DFT results

Q: What does r2SCAN+rVV10 give for a vacuum-separated ZrO2 (211) slab containing 5 cation planes and constructed from the antipolar orthorhombic structure (space group Pbca) (hkl relative to a 10.1 Å × 5.3 Å × 5.1 Å cell, unpassivated) (remark: not checked against measurements; the k-mesh can miss a band edge)?
A: The bulk-referenced electron affinity (average of the two surfaces) is 3.08 eV.

Q: What does one-shot HSE06 on r2SCAN+rVV10 orbitals and geometries give for a slab model of the cubic HfO2 (111) surface (Fm-3m, free-standing, 3 cation layers) (no adsorbates, symmetry imposed) (remark: not checked against measurements; keeps its phase only while its symmetry is held; the k-mesh can miss a band edge)?
A: The bulk-referenced electron affinity (average of the two surfaces) is 2.39 eV.

Task: estimate the one-shot HSE06 on r2SCAN+rVV10 orbitals and geometries result for a freestanding (100)-oriented Hf0.5Zr0.5O2 thin film 6 cation layers thick, cut from the ferroelectric orthorhombic Pca2_1 phase (polar axis: c, ordering: alternate Hf and Zr planes, adsorbate loading per face: 1 HF per 26 Å²) (remark: not checked against measurements; sensitive to the arrangement of H; the k-mesh can miss a band edge).
Answer: χ (bulk CBM, P⁺ surface) 2.95 eV and E_vac − E_CBM(bulk) at the negative polar face 3.17 eV

Task: estimate the one-shot HSE06 on r2SCAN+rVV10 orbitals and geometries result for a free-standing (101)-cut membrane of rutile-structured TiO2 (P42/mnm) comprising 6 cationic layers (2×1 surface unit cell, area 50 Å², H2O adsorbed on both sides, 3 on each) (remark: not checked against measurements; sensitive to the arrangement of H; one-shot gaps come out too wide in this compound; the k-mesh can miss a band edge).
Answer: electron affinity (E_vac − EC), higher-E_vac face 3.00 eV, EEA on the low-vacuum-level side of the slab 2.92 eV and calculated band gap Eg (counting any surface states) 4.03 eV